Crystal, Symmetry, Case, Theory, Remark, Electron effective mass m* [m₀]
LiAsO2, P21/m, -, r2SCAN+D3(BJ), -, 0.83
HgCd4S3Se2, Imm2, same cell size and shape as HgZn4S3Se2, r²SCAN, -, 0.12
Sr2AgO2I, R-3m, -, WC, -, 0.55
PdPtSe2O6, P-1, uniaxial [001] strain of -1%, rev-vdW-DF2, -, 1.47
Ag3AsS4, Pmn21, at 1.5 GPa, r²SCAN, -, 0.22
C2H6Cl5SeTa, Cmc21, -, rVV10, doubtful, 4.30
OF2, Pnma, at p = 4 GPa, rev-vdW-DF2, -, 1.73
Mg2Cd2HgTe5, Cm, biaxially strained by +1% in the (001) plane, PBEsol, -, 0.09